Q: What does r2SCAN give for TaV2N (C2/m)?
A: The density of states N(E) averaged over approximately E_F ± 0.2 eV is 0.507 states/eV per atom and the mean magnitude of the group velocity on the Fermi surface is 3.475 10⁵ m/s.

Q: What does HSE06 give for Sr2SnSb2 (P4/mbm, no. 127) (remark: doubtful)?
A: The density of states N(E) averaged over approximately E_F ± 0.2 eV is 0.499 states/eV per atom.

Task: estimate the TASK result for the (101) surface of Sr2Pd (I4/mcm) (10.1 Å film).
Answer: density of states N(E) averaged over approximately E_F ± 0.2 eV 0.527 states/eV per atom

Q: What does HSE03 give for the La3Au4Sn2 (010) surface (C2/m, no. 12) (thickness t = 4.7 Å) (remark: doubtful)?
A: The density of states N(E) averaged over approximately E_F ± 0.2 eV is 0.426 states/eV per atom.

Task: estimate the HSE06 result for the In3Cu2Co2Sb3 (11-20) surface (P3m1, no. 156) (thickness t = 4.1 Å).
Answer: density of states N(E) averaged over approximately E_F ± 0.2 eV 0.407 states/eV per atom

Q: What does LDA give for AgCu5 (Cmmm, no. 65)?
A: The density of states N(E) averaged over approximately E_F ± 0.2 eV is 0.286 states/eV per atom.

Task: estimate the HSE06 result for the Ti4SiC2Sb (11-20) surface (P-6m2, no. 187) (thickness t = 7.8 Å).
Answer: density of states N(E) averaged over approximately E_F ± 0.2 eV 0.305 states/eV per atom

Q: What does LDA give for the MnRuNiAl (110) surface (F-43m, no. 216) (thickness t = 8.2 Å)?
A: The density of states N(E) averaged over approximately E_F ± 0.2 eV is 1.009 states/eV per atom, the near-E_F spin polarization is 33.20 % and the largest single-site spin moment (m_max) is 3.459 μ_B.

Task: estimate the HSEsol result for the YNi2CuGa4 (11-20) surface (R-3m, no. 166) (thickness t = 10.1 Å).
Answer: density of states N(E) averaged over approximately E_F ± 0.2 eV 0.325 states/eV per atom

Q: What does r2SCAN give for the (11-20) surface of Ba3Ca (P-6m2) (6.3 Å film) (remark: doubtful: a label or description may not fit the structure that was computed)?
A: The density of states N(E) averaged over approximately E_F ± 0.2 eV is 1.649 states/eV per atom.

Task: estimate the PBEsol result for Pt8Ag (P-31m, no. 162).
Answer: density of states N(E) averaged over approximately E_F ± 0.2 eV 1.450 states/eV per atom

Q: What does r2SCAN+SOC give for the CaYCu2Ga4 (110) surface (Amm2, no. 38) (thickness t = 8.9 Å) (remark: doubtful)?
A: The density of states N(E) averaged over approximately E_F ± 0.2 eV is 0.357 states/eV per atom.

Q: What does HISS give for the (101) surface of Ti4NiGe3 (I4/mcm) (11.0 Å film)?
A: The density of states N(E) averaged over approximately E_F ± 0.2 eV is 0.240 states/eV per atom, the near-E_F spin polarization is 28.00 % and the largest single-site spin moment (m_max) is 1.375 μ_B.

Task: estimate the PBEsol result for the (11-20) surface of LaAu4AgGa2 (R-3m) (6.7 Å film).
Answer: density of states N(E) averaged over approximately E_F ± 0.2 eV 0.406 states/eV per atom

Task: estimate the PBEsol result for the YCuP (11-20) surface (P-6m2, no. 187) (thickness t = 7.8 Å).
Answer: density of states N(E) averaged over approximately E_F ± 0.2 eV 0.729 states/eV per atom

Q: What does PBEsol give for the (11-20) surface of V4AlC2P (P-6m2) (5.9 Å film)?
A: The density of states N(E) averaged over approximately E_F ± 0.2 eV is 0.913 states/eV per atom.

Q: What does r2SCAN give for the Hf2Rh2Au (101) surface (P4/mbm, no. 127) (thickness t = 10.3 Å) (remark: doubtful)?
A: The density of states N(E) averaged over approximately E_F ± 0.2 eV is 0.587 states/eV per atom.

Task: estimate the r2SCAN result for the Pt2NiGe4 (11-20) surface (R-3m, no. 166) (thickness t = 5.9 Å).
Answer: density of states N(E) averaged over approximately E_F ± 0.2 eV 0.480 states/eV per atom

Q: What does rVV10 give for V2CrS6 (C2/m, no. 12)?
A: The density of states N(E) averaged over approximately E_F ± 0.2 eV is 0.522 states/eV per atom, the near-E_F spin polarization is -39.86 % and the largest single-site spin moment (m_max) is 2.016 μ_B.

Task: estimate the PBEsol result for ScNiGa2 (Cmcm, no. 63).
Answer: density of states N(E) averaged over approximately E_F ± 0.2 eV 0.392 states/eV per atom

Task: estimate the LDA result for a thin film exposing the (010) face of Ti3V2C5 (around 8 angstroms thick, outermost titanium swapped out for tantalum).
Answer: density of states N(E) averaged over approximately E_F ± 0.2 eV 0.405 states/eV per atom

Task: estimate the r2SCAN result for the Hf2Rh2In (101) surface (P4/mbm, no. 127) (thickness t = 10.3 Å) (remark: doubtful).
Answer: density of states N(E) averaged over approximately E_F ± 0.2 eV 0.602 states/eV per atom

Task: estimate the r2SCAN result for a thin film exposing the (0001) face of Ti3W4 (~13 Å thick ({111} of the parent cubic lattice), outermost W replaced by Ta).
Answer: density of states N(E) averaged over approximately E_F ± 0.2 eV 1.276 states/eV per atom

Q: What does HSE06 give for the TiAl3N4 (100) surface (I4/mmm, no. 139) (thickness t = 6.2 Å)?
A: The density of states N(E) averaged over approximately E_F ± 0.2 eV is 0.220 states/eV per atom.

Task: estimate the PBEsol result for the (10-10) surface of Rh2Ga2Ge (P-3m1) (10.7 Å film).
Answer: density of states N(E) averaged over approximately E_F ± 0.2 eV 0.543 states/eV per atom

Task: estimate the r2SCAN+rVV10 result for LiNi2Si (Fm-3m).
Answer: density of states N(E) averaged over approximately E_F ± 0.2 eV 0.566 states/eV per atom and mean magnitude of the group velocity on the Fermi surface 5.162 10⁵ m/s

Task: estimate the HISS result for the SrPd4Si4 (100) surface (I4/m, no. 87) (thickness t = 8.3 Å).
Answer: density of states N(E) averaged over approximately E_F ± 0.2 eV 0.171 states/eV per atom

Task: estimate the r2SCAN+SOC result for the RuRhPtAl3 (010) surface (Amm2, no. 38) (thickness t = 8.3 Å).
Answer: density of states N(E) averaged over approximately E_F ± 0.2 eV 0.387 states/eV per atom

Task: estimate the HSE06 result for ZrVSb (I4/mmm, no. 139).
Answer: density of states N(E) averaged over approximately E_F ± 0.2 eV 0.399 states/eV per atom

Q: What does PBEsol give for the (0001) surface of Ti2Pt3Zn2 (R-3m) (13.2 Å film)?
A: The density of states N(E) averaged over approximately E_F ± 0.2 eV is 0.479 states/eV per atom.

Q: What does r2SCAN give for the BaScAs (101) surface (P4/nmm, no. 129) (thickness t = 11.9 Å)?
A: The density of states N(E) averaged over approximately E_F ± 0.2 eV is 1.033 states/eV per atom.

Task: estimate the HSE12s+SOC result for the LaCoC (010) surface (P2_1/c, no. 14) (thickness t = 9.4 Å).
Answer: density of states N(E) averaged over approximately E_F ± 0.2 eV 0.233 states/eV per atom